r²SCAN on r²SCAN+rVV10 geometries gives a surface O atom (bonded to 3 Zn, and to Zr of the adsorbate; 0.1 Å above the adsorbate-free surface's top heavy atom; one of 2 alike) beside the adsorbed product of the step ZrCp(NMe2)3 → Zr(C5H5)(NMe2)2* + NMe2* on bare wurtzite ZnO(10-10) (coverage 0.75 per nm²) (remark: the product may have lower forms) an O Bader charge (ground state) of -1.29 e and a QTAIM charge of O in the presence of the core hole, including the hole's charge of -0.82 e.
r²SCAN predicts that an O atom (bonded to 4 Zn; 3.30 Å from the defect) at an O vacancy (charge 0; the missing O was bonded to 1 Ga and 3 Zn; nearest metals Zn at 1.7 Å, Zn at 1.7 Å, Zn at 1.9 Å, Ga at 2.1 Å and Ga at 3.3 Å) in amorphous In-Ga-Zn oxide (In:Ga:Zn = 1:3:6) (remark: such values missed their lab check; a learned potential made the glass; the sign means little, as η is near 1) has a ¹⁷O quadrupolar coupling constant C_Q of -2.35 MHz and an EFG tensor asymmetry of 0.99.
HSE gives F on O's site next to La on Hf's site in HfO2 (Pca21) (charge +1, spin 1/2, on the O site with 3 Hf at a mean 2.10 Å, about C1 symmetry, nucleus: F with 2 Hf at 2.11 to 2.18 Å and 1 La at 2.46 Å, part of the defect, 3.41 Å from the atom with the most spin) (remark: a lower, rearranged state exists; the electron may be partly the host's own; in a test radical the isotropic part was over 25% off the all-electron value) a ¹⁹F hyperfine A-tensor eigenvalue with the smallest absolute value of -0.55 MHz, an intermediate-magnitude principal value of the ¹⁹F hyperfine tensor of -1.38 MHz, a largest-magnitude principal value of the ¹⁹F hyperfine tensor of 3.03 MHz and a core contribution to the ¹⁹F Fermi-contact hyperfine coupling of -0.12 MHz.
GGA-PBEsol predicts that Si,C-codoped wurtzite AlN with 8.33% of the cation sites occupied by Si and 8.33% of the anion sites by C (zero stress, single Al44Si4C4N44 SQS, homogeneous polarization switching via the nonpolar h-BN-like phase) (remark: not checked against measurements) has a polarization reversal barrier of 236.0 meV per formula unit, a total energy change on polarization reversal with the dopant configuration frozen of 16.1 meV per formula unit and a ½ΔP on switching, c-axis component of 137.2 μC cm⁻².
r²SCAN+rVV10 predicts that the previously adsorbate-free (110) face of rutile-structure SnO2 loaded with 4.7 HBr per square nanometer (cell area 1.29 nm²) (remark: sensitive to the slab's thickness) has a shift of the vacuum level from the unmodified surface, relative to the potential deep in the slab of -0.68 eV.
G0W0@ωB97X-D3(BJ)//ωB97X-D3(BJ) gives gaseous SnMe3(vinyl) (name: trimethyl(vinyl)tin) (remark: not checked against measurements) a negative of the energy of occupied level 8 relative to vacuum, counted from the highest, degenerate levels grouped of 15.8 eV, a negative of the energy of occupied level 9 relative to vacuum, counted from the highest, degenerate levels grouped of 18.7 eV, a negative of the energy of occupied level 10 relative to vacuum, counted from the highest, degenerate levels grouped of 21.8 eV, a negative of the energy of occupied level 11 relative to vacuum, counted from the highest, degenerate levels grouped of 22.3 eV and a negative of the energy of occupied level 12 relative to vacuum, counted from the highest, degenerate levels grouped of 23.8 eV.
RPBE//rev-vdW-DF2 gives the reaction CH3CH(CH3)CH3* → CH3CH(CH2)CH3* + H* on Al/Ru-terminated RuAl(110) (remark: the reactant is unbound in this method, so this means little) a forward activation barrier from the adsorbed reactant of 0.85 eV.
r²SCAN predicts that the 15 O atoms (those within 4 Å of the defect) at an O vacancy holding two H (charge 0; as two H on metals; the missing O was bonded to 2 In and 2 Zn; nearest metals In at 2.2 Å, In at 2.2 Å, Zn at 2.4 Å, Zn at 3.1 Å and Zn at 3.1 Å) in In-Ga-Zn oxide (amorphous, 2:1:3 metal atomic ratio) (remark: not checked against measurements; a learned potential made the glass) has a mean initial-state ΔE_B(O 1s) relative to the same atoms with no defect of -0.10 eV.
LAK on r²SCAN geometries gives a Zn atom (bonded to 4 O; 3.92 Å from the defect) at interstitial H (charge -1; as H on metal; nearest metals Zn at 1.6 Å, Zn at 1.7 Å, Zn at 2.9 Å, Zn at 3.1 Å and Ga at 3.2 Å) in amorphous GaZnO_x (Ga/Zn = 1/2) (remark: such values missed their lab check; a learned potential made the glass; usually not the lowest form at this charge) a QCC C_Q for Zn-67 of 19.6 MHz.
ωB97M-V//ωB97X-D3(BJ) gives the gas-phase abstraction Ni(tmeda)Cl2 + Cl → Ni(CH3N(CH3)CH2CHN(CH3)CH3)Cl2 + HCl (tmeda: tetramethylethylenediamine) (remark: this method missed its lab check on activation energies; spin-contaminated; part of the path wasn't followed, so the barrier may be higher) a ΔH‡(298 K) relative to separated reactants on the doublet surface of -31.6 kJ/mol.
HSE06 on r²SCAN+rVV10 geometries gives ZrO2 in the tetragonal P42/nmc phase with 6.25% silicon and 6.25% cerium substitution on the cation sublattice (relaxed lattice parameters and positions (zero stress), one Zr28Si2Ce2O64 SQS, no configurational averaging) (remark: not checked against measurements) a highest occupied electronic level measured from that of the polar Pca2_1 structure, with energies lined up at the anions of -0.11 eV and a conduction-band offset relative to the polar Pca21 phase (anion-aligned) of -0.09 eV.
ωB97M-V/C-PCM//B3LYP-D4 gives the aqueous oxidation of the Ge-Si bond of Ge(SiH3)(OH)2-SiH3 (a cluster model of SiGe) by H2O2 (no further explicit waters, etchant at 1 mol/L, multistep oxidation) (remark: this method missed its lab check; the change with temperature is unreliable; ωB97M-V's barriers for Ge and SiGe are far above those from measured etch rates) a per-bond log10 TST rate (rate in s⁻¹) for 1 M etchant at T = 80 °C of -5.1.
r²SCAN gives Ir on the In site (Ir_In) in c-In2O3 (6-fold O-coordinated In site, mean distance 2.18 Å, total magnetic moment 2 μB for q = +2 and 1 μB for q = +1) (remark: the host also self-traps holes; such barriers missed their lab check, and real ones can be far lower) a Marcus hole-capture barrier, q = +1 of 0.00 eV.
r²SCAN predicts that Pt in solid solution in NbSi2 (P6222, no. 180) (rich limits from the elemental reference phases or the onset of spontaneous vacancy formation, neglecting secondary compound phases) (remark: not checked against measurements) has an equilibrium interstitial diffusion activation energy Q in the Nb-rich limit, measured from its lowest-energy site of 3.81 eV and an equilibrium interstitial diffusion activation energy Q in the Si-rich limit, measured from its lowest-energy site of 3.54 eV.
r²SCAN on HSE06 geometries gives the Sc-Nb pair (Sc_Zr–Nb_Zr) in baddeleyite (ZrO2) (charge +1, spin 1/2, about C1 symmetry, nucleus: Sc with 7 O at 2.12 to 2.31 Å, part of the defect, 2.2 Å from the atom with the most spin) (remark: not checked against measurements; a lower, rearranged state exists) a ⁴⁵Sc quadrupolar coupling constant C_Q of 13.9 MHz.
RPBE//rev-vdW-DF2 predicts that SiH3CH3 adsorbed on Si-terminated tetragonal MoSi2(112) precovered with 19.4 Mo per nm² (1.24 nm² cell) (remark: the same calculation in rev-vdW-DF2 missed its lab check on clean surfaces; an adsorbed state may be short-lived; it may split as it lands) has an adsorption energy E_ads (negative = bound) of -1.49 eV.
GGA-PBEsol gives a single molybdenum adatom at an A-type step, with its square microfacet, on Os(0001) (remark: the same calculation in r2SCAN+rVV10 missed its lab check on metal adatoms) a step-foot adsorption energy, E_ads = E(slab+atom) − E(slab) − E(atom) of -7.548 eV.
harmonic transition-state theory on optB88-vdW//rev-vdW-DF2 gives IrH(CO)4* → Ir(CO)4* + H* on Ir(111) precovered with 5.8 NH/nm² (A = 1.03 nm²) (remark: the same calculation in rev-vdW-DF2 missed its lab check on clean surfaces' barriers; the layer rearranges into a higher form than its reference, and a lower one may exist; may be too fast, as any rise to the separated fragments isn't counted) a log10 γ (reaction probability per gas-phase collision with the surface, no blocking by the layer, 300 °C) of 0.0.
ωB97M-V/SMD//B3LYP-D4 with no outer waters gives the aqueous conversion of [Zn(C5H7O2)2(H2O)2] (octahedral, singlet, ligand bound by 4 carbonyl O) to [Zn(C5H7O2)2] (tetrahedral, singlet, ligand bound by 4 carbonyl O) (balanced by liquid water; ligand, in any protonation state: acetylacetonate) (remark: not checked against measurements) a ΔG°(25 °C) of 0.5 kJ/mol.
r²SCAN predicts that Ca replacing Ga at a mixed edge–screw threading dislocation with an a+c Burgers vector in GaN (P63mc, no. 186) (b = 1/3⟨11-23⟩, line direction [0001], slip plane (1-100), lowest-energy core found, one defect every 10.4 Å along the line) has a distance between Ca and its closest neighboring atom at the core, charge -1 of 2.32 Å, a net atomic charge of Ca at the dislocation core from Löwdin population analysis, charge state -1 of 1.81 e, a core-centre distance of the minimum-energy site, charge -1 of 3.7 Å and an excess Voronoi volume of its most stable site in the clean dislocation core, for charge state -1 of 16.0 %.
GGA-PBEsol predicts that cleavage through a sheet of Pt on Co sites in the (0001) plane of Co (P63/mmc) (4.78 Pt per nm² or 1 per 4 primitive cells of the plane, neutral cell, cut between atomic planes 1.98 Å apart, with Pt in the crystal before cleaving) has a QTAIM atomic charge q(Pt) of -0.76 e, a minimum Pt-Co distance of 2.457 Å, a μ(Pt) of 0.38 Bohr magnetons and an expansion perpendicular to the sheet of 0.13 Å.
a mean-field microkinetic model on optB88-vdW//rev-vdW-DF2 (worse than guessing on published processes) predicts that thermal ALD of ZrAl3 on Al-terminated D023-ZrAl3(110) from Zr(N(CH3)2)3Cp, then Al(CH3CH(CH2)CH3)3 (doses: 10 Pa for 2 s then 100 Pa for 10 s, with 5 s purges) (remark: this model missed its lab check; the model has no sink for the precursor's carbon, so any that stays limits growth; the cycles deposit an excess of the co-reactant's metal, with solid AlN favoured; the co-reactant alone keeps depositing its own metal) has a net GPC (Al, 300 °C) of 3000 atoms/nm², a net GPC (Zr, 300 °C) of 0.00 atoms/nm², a net GPC (Al, 400 °C) of 68000 atoms/nm² and a net GPC (Zr, 400 °C) of 0.00 atoms/nm².
r²SCAN gives Sc migration by the vacancy mechanism in Nb4N3 (I4/mmm) (on Nb's site, paired with a vacancy of Nb, rich limits set by the pure elements or spontaneous vacancies, ignoring other compounds) (remark: this method missed its lab check; diffusion in real samples may be far faster) a Q with thermal equilibrium vacancies (Nb-rich limit) of 5.31 eV and a Q with thermal equilibrium vacancies (N-rich limit) of 3.68 eV.
r²SCAN gives a Ga atom (neighbours O at 1.85, 1.87, 1.91 and 2.20 Å; nearest metal Ga at 2.82 Å; 4.17 Å from the defect) at an O vacancy holding one H (charge 0; as H on metal; the missing O was bonded to 2 Ga and 1 Zn; nearest metals Ga at 1.6 Å, Zn at 1.8 Å, Ga at 3.0 Å, Zn at 3.3 Å and Ga at 3.4 Å) in amorphous GaZnO_x (Ga/Zn = 2/1) (remark: not checked against measurements; a learned potential made the glass; this method's Ga and In couplings were 30 to 70% too small in two measured radicals; the isotropic part lacks core polarization; this form is never the stable one in HSE06) an isotropic average Tr(A)/3 of the ⁶⁹Ga hyperfine tensor of 820 MHz, a principal value of A(⁶⁹Ga) with the smallest magnitude of 782 MHz, a principal ⁶⁹Ga hyperfine coupling constant of intermediate magnitude of 784 MHz and a principal ⁶⁹Ga hyperfine coupling constant of largest magnitude of 893 MHz.
transition-state theory on r²SCAN+rVV10 predicts that an individual W atom on the (211) surface of Mo (remark: this method missed its lab check on barriers; the adatom is metastable, as it's lower once it enters or rearranges the surface; the slab's magnetism may be an artefact) has an adatom hop rate per path along the easy diffusion direction at 25 °C of 20 s⁻¹, an adatom hop rate per path along the easy diffusion direction at 100 °C of 3200 s⁻¹, an adatom hop rate per path along the easy diffusion direction at 250 °C of 1.1e+06 s⁻¹ and an adatom hop rate per path along the easy diffusion direction at 400 °C of 2.7e+07 s⁻¹.
r²SCAN + harmonic transition-state theory predicts that interstitial F diffusion in Mo2C (Pbcn, no. 60) (along the [001] axis of maximum diffusivity) (remark: not checked against measurements) has a log₁₀ D (D in m²/s) at 100 °C of -13.2, a log₁₀ D (D in m²/s) at 400 °C of -10.5, a log₁₀ D (D in m²/s) at 800 °C of -9.3, a diffusion activation energy Q (from the slope of the Arrhenius plot at 400 °C) of 0.44 eV and a common logarithm of the diffusion frequency factor D₀ in m²/s at 400 °C of -7.2.
r²SCAN-D4/SMD//B3LYP-D4 with no outer waters and a literature proton hydration energy gives the reaction [Bi(NO3)(H2O)7]²⁺ ⇌ [Bi(NO3)(OH)(H2O)5]⁺ + H2O + H⁺ in aqueous solution (ligand, in any protonation state: nitrate) (remark: the same calculation in ωB97M-V/SMD missed its lab check; the method's mean absolute error on like measurements is 4.0 log units) a dissociation constant (pKa, 25 °C) of 0.4.
r²SCAN+rVV10 predicts that the etch reaction 1/2 Ga2O3(s) + 3 HCl(g) + 2 THF(g) → GaCl3(THF)2(g) + 1.5 H2O(g) of bulk Ga2O3 (C2/m) has a ΔE_overall per atom removed of -1.78 eV.
DD-PBE0 on HSE06 geometries predicts that the Y-N pair (Y_Ge–N_O) in alpha-quartz GeO2 (P3121, no. 152) (charge +1, spin 1/2, about C1 symmetry, nucleus: Ge with 4 O at 1.70 to 1.84 Å, 2.73 Å from the atom with the most spin) (remark: a lower, rearranged state exists) has a ⁷³Ge quadrupolar coupling constant of -37.8 MHz and a site spin magnetisation (Voronoi-cell integration) of 0.001 electrons.
optB88-vdW on rev-vdW-DF2 geometries predicts that an ordered monolayer of the amine C12H27N (R-NH2 → RNH2*, R = dodecyl) on clean Ta(110) (remark: not checked against measurements; a small difference, which magnifies errors) has a ΔE per added molecule (3.72 → 4.35 molecules/nm², ΔE < 0 favorable) of -1.7 eV and a ΔE per added molecule (4.35 → 5.21 molecules/nm², ΔE < 0 favorable) of -2.2 eV.
HSE06 at r²SCAN's lattice predicts that the O-N pair (O_P–N_P) in GaP (charge state +1, Cs symmetry) has a shortest defect bond length d_N-Ga from a single-k-point calculation in the 64-site supercell of 1.951 Å and an average O–Ga bond length (3 bonds of the defect O, 64-site supercell, single k-point) of 2.009 Å.
ωB97X-D3(BJ) gives the reaction of GeH4 with Si2Cl6 to form GeH3SiCl3 and SiHCl3 in the gas phase a reacting Ge-H bond length in reactant 1 of 1.53 Å, a Mayer bond index for the Ge-H bond that reacts in the first reactant of 0.96, a Hirshfeld stockholder charge of the first reactant's germanium atom of 0.24 e, an interatomic distance of the second reactant's Si–Si bond involved in the reaction of 2.31 Å, a Si-Si Mayer bond order (reacting bond, second reactant) of 0.90 and a Hirshfeld partial charge on Si at the reaction site of the second reactant of 0.24 e.